Computed values

| compound | space group | functional | 400–700 nm absorption cross section per volume of a sphere in water in the small-particle limit [μm²/μm³] | 700–1350 nm absorption cross section per volume of a sphere in water in the small-particle limit [μm²/μm³] |
|---|---|---|---|---|
| Ca2PtBi | P4/mmm | r²SCAN+rVV10 | 35 | 2.3 |
| PdZr3S6 | R-3 | r²SCAN | 13 | 7.6 |
| Ca3Au8Si3 | C2/m | r²SCAN | 21 | 5.1 |
| Zr2Fe3Si | P63/mmc | r²SCAN | 13 | 3.5 |
| CaPt2Zn | R-3m | r²SCAN | 17 | 5.3 |
| Sr2Rh4ZnAs3 | P-4m2 | r²SCAN | 22 | 5.8 |
| HfPt5Ge | P4/mmm | r²SCAN | 7.6 | 2.0 |
| Pd2PtBi4 | R-3m | r²SCAN | 18 | 3.7 |